crystal, symmetry, functional, Y 4d orbital occupancy per atom, band center ε_4d − EF of occupied Y states [eV], Co 3d orbital occupancy per atom, band center ε_3d − EF of occupied Co states [eV], Zn 3d orbital occupancy per atom, band center ε_3d − EF of occupied Zn states [eV]
Y2Co2Zn3, C2/m, DFT-r2SCAN, 2.5, -1.99, 7.9, -1.92, 10, -7.33